monoclinic HfO2 (P21/c), interstitial Fe, charge +3, 3 unpaired electrons / HSE06 (partly with r2SCAN force constants) + T-matrix (remark: not checked against measurements; the defect's scattering is probably a little low; a charged defect's resonance can depend on the cell's size; leaves out scattering by the defect's spin or reorientation; the host's anharmonic force constants fit less well than usual) / lowest resonant phonon-scattering frequency, sharp or broad, from the scattering phase shifts: 4.6 THz
4H-silicon carbide, Al_C, 4H, h C site, q=+3, 2 unpaired electrons, Al off-site, akin to an interstitial beside a vacancy / PBEsol (partly with r2SCAN force constants) + T-matrix (remark: not checked against measurements; the defect's scattering is probably a little low; a charged defect's resonance can depend on the cell's size; leaves out scattering by the defect's spin or reorientation; from a small supercell, whose images affect the defect strongly) / lowest resonant phonon-scattering frequency, sharp or broad, from the scattering phase shifts: 3.7 THz
magnesium oxide, B_i, defect charge of +3 / PBEsol (partly with r2SCAN force constants) + T-matrix (remark: not checked against measurements; the defect's scattering is probably a little low; a charged defect's resonance can depend on the cell's size) / lowest resonant phonon-scattering frequency, sharp or broad, from the scattering phase shifts: 4.8 THz
ZnInGaO4 (R3m), Fe on In's site, ordered model, neutral, 5 unpaired electrons / HSE06 (partly with r2SCAN force constants) + T-matrix (remark: not checked against measurements; leaves out scattering by the defect's spin or reorientation; the real, disordered material conducts heat much less well) / lowest resonant phonon-scattering frequency, sharp or broad, from the scattering phase shifts: 3.5 THz
zinc blende GeSi, Cr_Ge, ordered host lattice, charge-neutral defect, N↑ − N↓ = 2 / PBEsol (partly with r2SCAN force constants) + T-matrix (remark: not checked against measurements; leaves out scattering by the defect's spin or reorientation; from a small supercell, whose images affect the defect strongly; the real, disordered material conducts heat much less well) / lowest resonant phonon-scattering frequency, sharp or broad, from the scattering phase shifts: 2.6 THz
α-gallium(III) oxide (R-3c, no. 167), Al_Ga, neutral charge state / HSE06 (partly with r2SCAN force constants) + T-matrix (remark: not checked against measurements) / lowest resonant phonon-scattering frequency, sharp or broad, from the scattering phase shifts: 8.7 THz
zinc-blende GaAs (F-43m), interstitial Zn, charge +2 / PBEsol (partly with r2SCAN force constants) + T-matrix (remark: not checked against measurements; the defect's scattering is probably a little low; a charged defect's resonance can depend on the cell's size) / lowest resonant phonon-scattering frequency, sharp or broad, from the scattering phase shifts: 3.2 THz